Computed values

crystal & symmetry & method & Im ε_inter at ħω = 0.5 eV & Im ε_inter at ħω = 0.75 eV & Im ε_inter at ħω = 1 eV & Im ε_inter at ħω = 1.25 eV & Im ε_inter at ħω = 1.5 eV & Im ε_inter at ħω = 2 eV \\
\hline
Sr2Cu3Ga2 & C2/m & DFT (r2SCAN) & 68 & 49 & 36 & 21 & 15 & 12 \\